Simulation summary

We ran PET-OMat-S (machine-learned potential) on Rh2CdHg3 [Cmmm] (-1.5% uniaxial strain along [010]) and found that its strain energy per atom is 0.830 meV atom⁻¹ and its uniaxial tensile stress (negative in compression) is -0.952 GPa.
When C1 Hf1 Nb1 Zn1 [P-3m1] is calculated with DFT-PBEsol, the near-Fermi-level density of states (DOS, window half-width ≈ 0.2 eV) is 0.642 states/eV per atom, the shear modulus (VRH average) is 82.06 GPa, the modulus of elasticity (Hill average) is 208.0 GPa, the C11 is 286.6 GPa, the C12 is 83.62 GPa and the C13 is 96.84 GPa.
We ran DFT (LDA) on Cs4I3F [Pm-3m] and found that its Debye temperature (elastic) is 109.2 K.
When Bi1 Li1 Ru1 Ti1 [F-43m] is calculated with optPBE-vdW, the C44 is 44.88 GPa, the Poisson's ratio (Hill) is 0.356, the polycrystalline longitudinal sound velocity is 4.302 km/s, the transverse sound velocity v_t of the polycrystalline aggregate is 2.034 km/s and the Debye temperature (elastic) is 267.1 K.
When Au1 Ge1 Sr1 [P-6m2] is calculated with DFT (r2SCAN), the softest optical mode frequency at q = 0 (negative if unstable) is 91.12 cm-1.
We ran hybrid DFT (HSE06) on Au3 Cu1 Sb4 Sn4 [P-43m] and found that its V/N is 25.4 Å3/atom.
We ran DFT-PBEsol on ordered In0.4Al0.6P0.2As0.8 [I-4m2] (remark: doubtful) and found that its mean clamped-ion dielectric constant is 10.92 and its isotropically averaged refractive index n(λ → ∞) is 3.304.
When Pd1 Ti2 [P4/nmm] is calculated with DFT (r2SCAN), the enthalpy of formation is -0.33 eV atom⁻¹.
We ran DFT (r2SCAN) on Al2 Ca1 Ni3 [P6/mmm] (at 4 GPa) (remark: doubtful) and found that its near-Fermi-level density of states (DOS, window half-width ≈ 0.2 eV) is 0.371 states/eV per atom.
When Co1 Ir2 V3 [C2/m] is calculated with vdW-DF3-opt2, the near-Fermi-level density of states (DOS, window half-width ≈ 0.4 eV) is 1.147 states/eV per atom.
When KRbMg3GeP4 [P2] (+2.4% uniaxial strain along [001], other dimensions held) is calculated with DFT (LDA), the strain energy per atom is 1.542 meV atom⁻¹ and the uniaxial tensile stress (negative in compression) is 0.819 GPa.
When Al1 O3 Y1 [P21/m] is calculated with DFT (LDA), the CBM effective mass is 0.47 m_0.
When ordered Sn0.6Ge0.4Te2 [P-3m1] is calculated with rVV10 (remark: doubtful), the length of lattice vector c is 27.92 Å.
When Nb1 O4 Sc1 [F-43m] is calculated with DFT-PBEsol, the V/N is 28.2 Å3/atom.
When Ir1 Pt1 Sn4 [P4/mmm] (-0.8% biaxial strain in the (001) plane) is calculated with DFT-PBEsol, the V/N is 21.6 Å3/atom.
When Al1 Fe3 [Fm-3m] (-1% biaxial strain in the (001) plane) is calculated with hybrid DFT (HSE06), the V/N is 12.9 Å3/atom.